Simulation summary

Compound	Symmetry	System	Theory	Shortest Sn–O bond length at peak stress among bonds present in the unstrained crystal [Å]	Largest separation of initially neighbouring tin and oxygen atoms at the highest stress reached [Å]
SnO2	P42/mnm	rutile-type structure, in shear on (001) along [010], other stresses relaxed	r2SCAN meta-GGA	2	2.22